Simulation summary

Q: What does HSE06 ΔSCF on r2SCAN+rVV10 geometries give for a surface Ge atom (bonded to H and 3 Ge; 0.4 Å below the adsorbate-free surface's top heavy atom) beside the adsorbed product of the step MeOH → OMe* + H* (MeOH dissociates at a bond to H) on unpassivated germanium (100) in the p(2×2) tilted-dimer structure (surface coverage 0.78 nm⁻²) (remark: a 3p hole stands in for the 3d one; the product may have lower forms)?
A: The core-level Ge 3d5/2 binding energy (from the vacuum level of the adsorbate-free surface, calibrated to one measured line) is 33.86 eV and the core-level Ge 3d5/2 binding-energy shift (relative to the substrate's own line) is 0.04 eV.